Simulation summary

compound  symmetry  case  functional  calculated smallest direct gap [eV]
Hg2Zn4S3Se3  P3m1  +2% uniaxial strain along [0001], other dimensions held  DD-r²SCANH  1.631
AuCN  R3m  -  HSE06+D3  4.578